Calculated properties

rev-vdW-DF2 run on WSSe bilayer on the AbA BcB-to-AbA CaC sliding path, upper layer Se-W-S and lower layer S-W-Se (bottom to top), under a vertical pressure of 8 GPa, sites lettered from the bottom, anions in capitals (remark: the same calculation in r2SCAN+rVV10 missed its lab check; sensitive to the choice of valence shells) finished: width of a shear domain wall in the Frenkel–Kontorova model = 2.12 nm
rev-vdW-DF2 run on parallel GaSe bilayer along the AbbA BccB → AbbA CaaC sliding path, under a vertical pressure of 1 GPa, sites lettered from the bottom, anions in capitals (remark: the same calculation in r2SCAN+rVV10 missed its lab check; sensitive to the choice of valence shells) finished: width of a shear domain wall in the Frenkel–Kontorova model = 3.32 nm
optB86b-vdW run on AbbA BccB → AbbA CaaC sliding transition in GaSe-type Ga2SSe bilayers with S faces at the interface (Se-Ga-Ga-S below, S-Ga-Ga-Se above), sites lettered from the bottom, anions in capitals (remark: the same calculation in r2SCAN+rVV10 missed its lab check; sensitive to the choice of valence shells) finished: width of a shear domain wall in the Frenkel–Kontorova model = 4.02 nm
LDA run on bilayer of PtSSe (S-Pt-Se from the bottom) on PtSSe (Se-Pt-S from the bottom) sliding from AcB CaB to AcB AbC stacking, sites lettered from the bottom, anions in capitals (remark: the same calculation in r2SCAN+rVV10 missed its lab check) finished: width of a shear domain wall in the Frenkel–Kontorova model = 2.56 nm
rev-vdW-DF2 run on bilayer of WSiGeN4 (N-Ge-N-W-N-Si-N from the bottom) on WSiGeN4 (N-Si-N-W-N-Ge-N from the bottom) sliding from AbBcBbA BcCaCcB to AbBcBbA CaAbAaC stacking, sites lettered from the bottom, anions in capitals (remark: the same calculation in r2SCAN+rVV10 missed its lab check) finished: width of a shear domain wall in the Frenkel–Kontorova model = 7.13 nm
optB86b-vdW run on MoSSe bilayer on the AbA BcB-to-AbA CaC sliding path, upper layer Se-Mo-S and lower layer S-Mo-Se (bottom to top), under a vertical pressure of 4 GPa, sites lettered from the bottom, anions in capitals (remark: the same calculation in r2SCAN+rVV10 missed its lab check; sensitive to the choice of valence shells) finished: width of a shear domain wall in the Frenkel–Kontorova model = 2.49 nm